Calculated properties

gaseous MnCp(CO)2(OH2), name: aquadicarbonyl(cyclopentadienyl)manganese / binary-encounter-Bethe (BEB) theory on Hartree-Fock orbitals with an ωB97M-V threshold (remark: not checked against measurements) / total electron impact ionisation cross-section at 50 eV: 19.5 Å² / total electron impact ionisation cross-section at 70 eV: 21.5 Å² / total electron impact ionisation cross-section at 100 eV: 21.7 Å² / total electron impact ionisation cross-section at 200 eV: 18.4 Å² / total electron impact ionisation cross-section at 500 eV: 11.4 Å² / total electron impact ionisation cross-section at 1000 eV: 7.06 Å²
bare Ir(111), surface Ir atom (bonded to 9 Ir, and to C of the adsorbate; 0.2 Å above the adsorbate-free surface's top heavy atom; one of 3 alike) beside intact adsorbed Co(CO)3(NO), coverage 0.98 per nm² / PBEsol ΔSCF on r2SCAN+rVV10 geometries (remark: its lab check passed, but had no case like this; at best metastable, as a reacted form is lower) / E_B(Ir 4f7/2) (E_F = 0, calibrated to one experimental line): 60.84 eV / ΔE_B(Ir 4f7/2) relative to the substrate line: 0.03 eV
ferroelectric o-phase (Pca21) Hf0.5Zr0.5O2 (001) layer between two grounded W (110) contacts, 8 cation planes thick, ordered alloy, bcc W strained to fit the film, abrupt single-domain model, polarization counted from cubic fluorite, with Sr in place of all the outermost cations and 1 O removed for each outermost cation at its top interface / TASK on r2SCAN+rVV10 geometries (remark: not checked against measurements) / polarisation-induced change in mean electron barrier Δφ_n (both interfaces, up state minus down state): 0.70 eV
substrate-free Hf0.5Zr0.5O2 film with a thickness of 6 cation layers, cut parallel to the (001) plane of the polar Pca21 crystal, c as polar axis, alternating Hf and Zr planes, 1×2 cell, positive face terminated by 2 OH⁻ and negative face by 2 H⁺, 1 Ba for Hf with 1 O vacancy per cell of 53 Å², dopants in the outermost cation layer on the negative side / r2SCAN+rVV10 (remark: not checked against measurements) / incorporation energy per Ba dopant from rocksalt BaO, with monoclinic HfO2 as by-product: -2.094 eV per Ba